compound & method & interfacial distance [angstrom] \\
\hline
Ti(0001) on Hf-ended SrHfO3(010) (orthorhombic perovskite structure) & r²SCAN+rVV10 & 1.32 \\
Bi (0001)–pseudobrookite-structured Ta₃N₅ (110) interface & r²SCAN+rVV10 & 2.51 \\
Ni (001)–FeB-structured TiB (101) interface & r²SCAN+rVV10 & 1.19 \\
Cu₃Au (111)–ZrO₂ (110) (polar orthorhombic hafnia type) interface & r²SCAN+rVV10 & 2.24 \\